Simulation summary

## amorphous InGaZnO4 of low density (5.53 g/cm³), O atom (bonded to 2 In and 1 Ga; 3.96 Å from the defect) at an O vacancy (charge 0; the missing O was bonded to 2 In and 2 Zn; nearest metals In at 1.6 Å, In at 1.9 Å, Zn at 2.4 Å, Zn at 3.1 Å and Ga at 3.6 Å)
HSE06 on r²SCAN geometries results
remark: such values missed their lab check; a learned potential made the glass
quadrupole coupling C_Q of ¹⁷O: 6.32 MHz

## amorphous In-Ga-Zn-O (In:Ga:Zn = 2:1:2), O atom (bonded to 1 In, 1 Ga and 1 Zn; 3.34 Å from the defect) at an O vacancy holding two H (charge +2; as one H on metal and a hydroxyl; the missing O was bonded to 2 In, 1 Ga and 1 Zn; nearest metals Zn at 1.9 Å, In at 2.2 Å, Ga at 2.4 Å, In at 2.6 Å and Zn at 3.2 Å)
LAK on r²SCAN geometries results
remark: such values missed their lab check; a learned potential made the glass
quadrupole coupling C_Q of ¹⁷O: 4.15 MHz

## Ga2O3 in the amorphous phase, O atom (bonded to 3 Ga at 1.85 to 1.95 Å), quenched structure 2, no defects
r²SCAN with semicore states results
remark: such values missed their lab check; a learned potential made the glass
quadrupole coupling C_Q of ¹⁷O: 4.47 MHz

## a-InGaO (In:Ga = 1:2), O atom (bonded to 1 In and 2 Ga at 1.84 to 2.15 Å), quenched structure 1, no defects
HSE06 on r²SCAN geometries results
remark: such values missed their lab check; a learned potential made the glass
quadrupole coupling C_Q of ¹⁷O: 5.16 MHz